ordered Ga$_{0.75}$Al$_{0.125}$In$_{0.125}$P (Pm) by RPBE -> formation energy referenced to the R3m phases of Ga$_3$AlP$_4$ and Ga$_3$InP$_4$ -1.247 meV per atom